Simulation summary

According to VASP (PBEsol with hybrid band edges), SnSe containing 10^18.9 Na atoms/cm³, grown at 400 °C and anion richness 1 (0 = anion-poor, 1 = anion-rich) has a common logarithm of the number of holes per cubic centimeter of 18.95, an acceptor binding energy of 0.00163 eV and a dopant supersaturation of -0.247 eV. According to r2SCAN, SiO2: α-quartz with 2 C and 1 N added, and 2 O removed, in charge state +1, structure d764ed has a ΔE vs. initial structure of -6.10 eV. According to VASP (PBEsol), silicon containing 1×10¹³ boron atoms/cm³ and strained by +0.44% (remark: the next with an even envelope) has an energy separation to the next level of 25.9 meV. At the r2SCAN+rVV10, with faces that a learned potential relaxed and DFT didn't level, tetragonal NaZrAsCl [P4/mmm, tetragonal] (face: (0 0 1)) shows an E_form of a 5 nm particle from MLFF-relaxed slabs not re-relaxed in DFT of -1.281 eV per atom. According to LDA, Mg4Ir2Pt [I4/mmm] has a ΔE_f of -0.4 eV per atom. At the r2SCAN level, SiC: 4H-SiC with 3 O added and 1 C removed, in charge state +2, structure 8d5e4d shows a ΔE vs. initial structure of -2.64 eV. According to PBE, cubic RbBaPt4 [F-43m, cubic] has a cell volume per atom of 21 Å³ per atom. According to optB86b-vdW, monoclinic AuPS4 [C2, monoclinic] has a ρ_calc of 4.10 g/cm3 and an E_compound − E_competing phases of 15 meV per atom. According to r2SCAN+rVV10, monoclinic ScInF6 [P2/c, monoclinic] has a hole effective mass in the heaviest direction of 14.44 m₀, an energy separation between the highest and second-highest valence bands at the VBM k-point of 0.07 eV, a minimum energy separation to the next conduction band for states near the CBM of 1.06 eV, a smallest energy separation to the next band among states near the valence band maximum of 0.00 eV, an energy of the lowest opposite-spin conduction state above the conduction band minimum of 0.00 eV and an energy separation between the VBM and the opposite-spin valence band edge of 0.00 eV. At the VASP (PBE+U) level, C incorporated in a 4-nanometer Ga18In18N36 film shows a trap level above the valence band edge of 0.7935 eV, a log10 of the trap-assisted (SRH) recombination lifetime of -7.15 s and a η_IQE(J = 1000 A/cm²) of 35.6 %. At the PBEsol level, ScW2 [Fd-3m] shows a calculated energy band gap of 0.0 eV. At the r2SCAN level, orthorhombic Y3Rh2Cu2Zn4 [Immm, orthorhombic] shows a ΔE_f of -0.5 eV per atom.